compound & space group & case & functional & remark & magnetic moment per atom [μB per atom] \\
\hline
MnRuSi$_{2}$ & P2$_{1}$ & - & PBEsol & - & 0.22 \\
cubic lead manganese tungsten oxide (Pb₂MnWO₆) & #225 & - & WC & - & 0.47 \\
CoNiCu$_{3}$Al$_{5}$ & P4mm & - & PBEsol & - & 0.06 \\
CoNi$_{5}$O$_{8}$ & F$\bar{4}$3m & +2% (111) biaxial strain, out-of-plane dimension fixed & r²SCAN & doubtful: the cells may be in different spin or electronic states, so their differences needn't come from the stated change & 0.73 \\
K$_{2}$NiBr$_{4}$ & I4/mmm & - & r²SCAN & - & 0.29 \\
FePd$_{6}$Ni & P4/mmm & - & PBEsol+SOC & - & 0.70 \\
ZrNbVN$_{3}$ & Imm2 & -2.4% (001) biaxial strain, out-of-plane dimension fixed & rSCAN & - & 0.25 \\
Ni$_{5}$Cu$_{2}$Au$_{2}$ & Immm & (001)-plane biaxial strain: -1% & PBEsol & - & 0.19 \\
MoRhCoCu & F$\bar{4}$3m & - & r²SCAN & not the ground state & 0.31 \\
Mn2Mg5Ga & Pbam & - & r2SCAN+rVV10 & - & 0.93 \\
C$_{4}$H$_{12}$Br$_{4}$FeAs & F$\bar{4}$3m & +3% shear, axes [001] and [110] & revPBE0 & - & 0.23 \\
Co$_{5}$NiGe$_{4}$ & Pm & - & LDA & - & 0.15 \\